{"compound": "Tl2ZrO3", "space_group": "Pnma", "method": "HSE06 hybrid DFT", "calculated bandgap [eV]": 2.08}
{"compound": "ferroelectric PbBi2Nb2O9", "method": "HSE06 hybrid DFT", "calculated bandgap [eV]": 3.43, "lab value": "optical gap = 2.88 eV"}
{"compound": "rhombohedral BiGeTe3", "space_group": "R-3", "method": "HSE06 hybrid DFT", "calculated bandgap [eV]": 0.89}
{"compound": "BaTe2", "space_group": "I4/mcm", "method": "TASK", "calculated bandgap [eV]": 1.19}
{"compound": "MgGa2SnN4", "space_group": "Pmn21", "method": "HSE06 hybrid DFT", "calculated bandgap [eV]": 2.61}
{"compound": "tetragonal Ba2CuO2Se", "space_group": "P4/mmm", "method": "HSE06 hybrid DFT", "calculated bandgap [eV]": 1.31}
{"compound": "tetragonal Mg2Ir5BeB2", "space_group": "P4/mbm", "method": "r2SCAN meta-GGA", "calculated bandgap [eV]": 0.00}
{"compound": "Zn3Al2S6", "space_group": "R3", "method": "G0W0 with spin-orbit coupling", "calculated bandgap [eV]": 4.28}
{"compound": "rhombohedral Mg3Ga2Se6", "space_group": "R3", "method": "HSE06 hybrid DFT", "calculated bandgap [eV]": 2.35}
{"compound": "tetragonal FeSn2", "space_group": "I4/mcm", "method": "r2SCAN meta-GGA", "calculated bandgap [eV]": 0.00}
{"compound": "orthorhombic InGa2N3", "space_group": "Cmc2_1", "system": "start: HSE06", "method": "GW (G0W0@HSE06)", "calculated bandgap [eV]": 2.66}
{"compound": "tetragonal CdBeS2", "space_group": "I-42d", "method": "r2SCAN meta-GGA", "calculated bandgap [eV]": 2.97}